Computed values

Task: estimate the LAK on r2SCAN geometries result for a Zn atom (neighbours O at 1.89, 1.98, 1.99 and 2.14 Å; H at 1.71 Å; nearest metal Zn at 2.77 Å; 1.71 Å from the defect) at interstitial H (charge 0; as H on metal; nearest metals Zn at 1.7 Å, Zn at 1.7 Å, Zn at 2.4 Å, Ga at 3.0 Å and Ga at 3.3 Å) in amorphous Ga-Zn-O with Ga:Zn = 1:5 (remark: a learned potential made the glass; the isotropic part lacks core polarization; this form is never the stable one in HSE06).
Answer: ⁶⁷Zn isotropic hyperfine parameter A_iso -46.4 MHz, ⁶⁷Zn hyperfine coupling Axx (smallest-magnitude principal value) -22.9 MHz, principal value of A(⁶⁷Zn) with the second-largest magnitude -54.6 MHz and largest-magnitude principal value of the ⁶⁷Zn hyperfine tensor -61.8 MHz

Q: What does r²SCAN give for a Zn atom (neighbours O at 1.90, 1.95, 2.03 and 2.30 Å; H at 1.76 Å; nearest metal Ga at 2.90 Å; 1.76 Å from the defect) at interstitial H (charge 0; as H on metal; nearest metals Zn at 1.8 Å, In at 2.7 Å, In at 3.0 Å, Zn at 3.4 Å and Zn at 3.5 Å) in a-InGaZnO4 (low density, 5.24 g/cc) (remark: a learned potential made the glass; the isotropic part lacks core polarization; this form is never the stable one in HSE06)?
A: The ⁶⁷Zn isotropic hyperfine parameter A_iso is -38.7 MHz, the ⁶⁷Zn hyperfine coupling Axx (smallest-magnitude principal value) is -13.5 MHz, the principal value of A(⁶⁷Zn) with the second-largest magnitude is -44.8 MHz and the largest-magnitude principal value of the ⁶⁷Zn hyperfine tensor is -58.0 MHz.

Task: estimate the HSE06 on r2SCAN geometries result for a Zn atom (neighbours O at 1.93, 2.07 and 2.17 Å; H at 1.59 Å; nearest metal Ga at 2.72 Å; 1.59 Å from the defect) at an O vacancy holding one H (charge 0; as H on metal; the missing O was bonded to 1 Ga and 2 Zn; nearest metals Ga at 1.7 Å, Zn at 1.8 Å, Zn at 2.2 Å, Zn at 2.6 Å and Ga at 3.2 Å) in amorphous InGaZnO_x (In/Ga/Zn molar ratio 1/3/6) (remark: not checked against measurements; a learned potential made the glass; the isotropic part lacks core polarization; this form is never the stable one in HSE06).
Answer: ⁶⁷Zn isotropic hyperfine parameter A_iso -22.6 MHz, ⁶⁷Zn hyperfine coupling Axx (smallest-magnitude principal value) -11.7 MHz, principal value of A(⁶⁷Zn) with the second-largest magnitude -24.7 MHz and largest-magnitude principal value of the ⁶⁷Zn hyperfine tensor -31.4 MHz

Task: estimate the HSE06 on r2SCAN geometries result for a Zn atom (neighbours O at 1.94, 1.98, 2.09 and 2.44 Å; nearest metal In at 2.95 Å; 2.01 Å from the defect) at an O vacancy (charge +1; the missing O was bonded to 1 In, 1 Ga and 1 Zn; nearest metals Ga at 1.7 Å, Zn at 2.0 Å, In at 2.5 Å, Ga at 3.1 Å and In at 3.4 Å) in amorphous In-Ga-Zn oxide (In:Ga:Zn = 1:3:2) (remark: not checked against measurements; a learned potential made the glass; the isotropic part lacks core polarization; this form is never the stable one in HSE06).
Answer: ⁶⁷Zn isotropic hyperfine parameter A_iso 115 MHz, ⁶⁷Zn hyperfine coupling Axx (smallest-magnitude principal value) 106 MHz, principal value of A(⁶⁷Zn) with the second-largest magnitude 108 MHz and largest-magnitude principal value of the ⁶⁷Zn hyperfine tensor 130 MHz